Q: What does r2SCAN meta-GGA give for a sheet of BAs (P63/mmc) (5 layers)?
A: The IP is 5.18 eV.

Task: estimate the DFT (PBE) result for a 2D form of MnBi2Se2Te2.
Answer: CBM depth below vacuum 4.53 eV

Task: estimate the PBE+D3(BJ) result for Br_S (site 1 of 4) in orthorhombic Mo3ReS8 (Pmm2, #25) (x_Br = 3.12%).
Answer: unit cell dimension a 3.131 angstrom, lattice parameter b 12.13 angstrom, unit-cell edge length c 5.456 angstrom, average distance from the impurity site to the 3 nearest atoms 2.599 angstrom and atomic volume change ΔΩ/Ω_0 0.564 %

Q: What does rev-vdW-DF2 give for S_i^{0} in trigonal WSSe (P3m1, #156) (vs. pure elements, 36 atoms/cell)?
A: The formation enthalpy is 1.24 eV.

Q: What does rSCAN give for triclinic In4Ga2As3P3 (P1, #1) (remark: doubtful: it includes the strain energy of another functional's geometry)?
A: The ΔE_f is -0.40 eV per atom.

Q: What does DFT (PBEsol) give for Ta2O5 (Cmmm)?
A: The calculated E_gap is 2.16 eV.
When Ta2O5 (orthorhombic) is measured, the band gap is 4.1 eV.

Q: What does PBE+D3(BJ) give for a neutral Hf vacancy in HfTe2 (P-3m1) (27-atom cell)?
A: The average outward relaxation of the first-neighbor shell around the defect is -0.014 angstrom and the max. displacement of host atoms is 0.030 angstrom.

Task: estimate the DFT (PBEsol) result for Ni_Ti^{0} in cubic NiTi2 (Fm-3m, #225) (supercell size: 24 atoms).
Answer: electronic density of states near the Fermi level (within about 0.4 eV) 1.420 states/eV per atom